## a-InGaZnO4 at a low density of 5.53 g/cm³, O atom (bonded to 1 Ga and 2 Zn; 3.20 Å from the defect) at an O vacancy (charge 0; the missing O was bonded to 2 Ga and 2 Zn; nearest metals Ga at 1.2 Å, Zn at 1.8 Å, Zn at 1.9 Å, Ga at 2.6 Å and Ga at 2.9 Å)
r2SCAN results
remark: such values missed their lab check; a learned potential made the glass
C_Q(¹⁷O): 4.82 MHz
EFG tensor asymmetry: 0.89

## amorphous InGaZnO_x (In/Ga/Zn molar ratio 1/3/2), O atom (bonded to 3 Ga at 1.81 to 1.88 Å), undefected host, quenched structure no. 3
r2SCAN with semicore states results
remark: such values missed their lab check; a learned potential made the glass
C_Q(¹⁷O): 4.19 MHz